DFT results

* oxygen on Ir_ML/Os/Ru(0001): the mean of r²SCAN and BEEF-vdW adsorption energy of atomic oxygen at 1/4 monolayer coverage -1.40 eV, adsorption energy E_ads of the O added between 1/4 and 1/2 ML -1.09 eV, ΔE_ads(O, 1/2 → 1 ML) 0.01 eV, energy of interchanging the first and second layers of the O-covered surface -0.13 eV/atom
* C-doped Mo Σ3(111) GB (substitution at the compact site): LDA (CP2K, on a learned potential's structure, transmission mesh ang: 130) specific resistance γ_R 1.172 fΩ m²